Simulation summary

layered hexagonal ZnO doped with 8.33 cat% Ca, held flat, film constrained in plane to the (0001) net of the wurtzite phase, equibiaxial strain +1%, alloy modeled by one Zn₄₄Ca₄O₄₈ SQS; r2SCAN meta-GGA (remark: not checked against measurements); lattice constant a: 3.314 Å; lattice constant c: 4.815 Å
Ga-Gd codoped zincblende AlN with 12.5% and 12.5% of the cations replaced, respectively, cell and ions relaxed to zero stress, single Al₃₆Ga₆Gd₆N₄₈ SQS cell; r2SCAN meta-GGA (remark: not checked against measurements); lattice constant a: 4.503 Å
zinc blende GaN with Fe on 4.17% of the cation sites, stress-free, one quasi-random Ga46Fe2N48 cell; r2SCAN meta-GGA (remark: not checked against measurements); lattice constant a: 4.501 Å
polar orthorhombic (Pca21) ZrO2 with Al on 3.12% of the cation sites and Cl on 1.56% of the anion sites, stress-free, one quasi-random Zr31AlO63Cl cell; r2SCAN meta-GGA (remark: not checked against measurements); lattice constant a: 5.314 Å; lattice constant b: 5.074 Å; lattice constant c: 5.105 Å